Calculated properties

Within DD-r2SCANH, C14H24N2NiO15P4 in C2/c (at 2 GPa) is found to have a magnetization M of 0.03 μ_B/atom. Within PBEsol, cubic cesium manganese chloride (-1.5% biaxial strain in the (001) plane) is found to have a magnetization M of 0.00 μ_B/atom. Within rMS-RPBEl, Cs2NiBr5 in P4/mmm is found to have a magnetization M of 0.00 μ_B/atom. Within TM, IrNiPd4 in Amm2 is found to have a magnetization M of 0.37 μ_B/atom. Within WC, VRe2 in Fd-3m is found to have a magnetization M of 0.33 μ_B/atom. Within vdW-DF-C09, CoPdAu2In in P3m1 is found to have a magnetization M of 0.00 μ_B/atom. Co2PtPd in Pmmm was studied in LDA, where its magnetization M equals 1.07 μ_B/atom. NdPd2Pb2 in I4/mmm was studied in PBEsol (remark: not the ground state; doubtful: a reported test of magnetic order or of stability may not show what is said of it), where its magnetization M equals 0.74 μ_B/atom.